Simulation summary

HISS run on BaMgF4, (010) film, about 7 Å thick finished: computed band gap = 9.75 eV